## tetragonal CoRh2Si [No. 139]
PET-OMat-S (machine-learned potential) results
formation energy: -0.39 eV/atom

## SrHgS2O8 [R-3]
WC results
remark: doubtful: it includes the strain energy of another functional's geometry
formation energy: -1.65 eV/atom

## monoclinic NiPtFe3Mn [No. 6]
DFT (PBEsol) results
formation energy: 0.03 eV/atom

## tetragonal MgEu4Sr [No. 123]
DFT (PBEsol) results
formation energy: -0.03 eV/atom

## tetragonal SnCoRh2 [No. 139]
DFT-LDA results
formation energy: -0.19 eV/atom

## trigonal HgCd3SSe3 [No. 156]
WC results
formation energy: -0.47 eV/atom

## trigonal Pd2Fe7 [No. 164]
SevenNet-l3i5 (machine-learned potential) results
formation energy: -0.04 eV/atom

## cubic GaRhFeZr [No. 216]
DFT (PBEsol) results
formation energy: -0.61 eV/atom